Calculations on Au$_8$Ag$_3$Cu$_2$ [P2/m] with r2SCAN meta-GGA yield a plasma frequency ω$_p$ of 6.55 eV, a Fermi-surface rms average of v$_F$ of 10.5 ×10⁵ m/s, a ρλ of 12.7 ×10⁻¹⁶ Ω m², a smallest intraband plasma frequency of 5.94 eV, a Drude plasma energy (maximum over directions) of 7.09 eV and a product of resistivity and electron mean free path along the most favourable axis of 11.3 ×10⁻¹⁶ Ω m².